Calculated properties

As1 O4 Ta1 (Cmmm, orthorhombic), optimized from a Cmmm geometry
functional: DFT-PBE
cell volume per atom: 12.4 A^3/atom